## La3 Sc1 (Imm2, orthorhombic), -2.4% [010] uniaxial strain
BLYP results
remark: doubtful: the average over energy may be far from the value at the Fermi level itself, and can even change the other way
density of states N(E) averaged over approximately E_F ± 0.2 eV: 1.891 states/eV per atom